compound, space group, system, functional, remark, electron effective mass [m_e]
Sc3InCr2O12, No. 38, -, LDA+U, -, 1.41
Y2CI2, No. 164, "2D sheet, 2 layers", optB86b-vdW, -, 0.31
Ti4N4SO, No. 8, -, DFT-r2SCAN, -, 1.02
Hf2PtS2TeSe3, No. 8, -, rev-vdW-DF2, doubtful: the gap is so narrow that the bands may be inverted, 0.88
Rb2TlBr3, No. 71, -, DFT-PBEsol, doubtful, 0.69
Cs2MgFeH6, No. 164, -, DFT-r2SCAN, -, 1.02
CrSbSe, No. 198, -, DFT-PBEsol, -, 0.44
PbGe2Br6, No. 12, -, r²SCAN+rVV10, -, 0.41
Ga2Te5, No. 36, -, rev-vdW-DF2, doubtful, 0.21
TlCdInBr6, No. 149, -, DFT-r2SCAN, -, 0.93
ScInS3, No. 36, "2D sheet, 1 layer", TM, doubtful, 0.81
Sn2PtS6, No. 148, -, rev-vdW-DF2, -, 0.81